DFT results

Compound	Space group	System	Functional	Surface energy γ [J/m²]
(110)-oriented Ru2Rh2NiAl5 surface	No. 99	6.3 Å thin film	DFT-r2SCAN	2.22